Computed values

- MgCdZnTe3 (P2): HSE06 theoretical energy gap 1.5 eV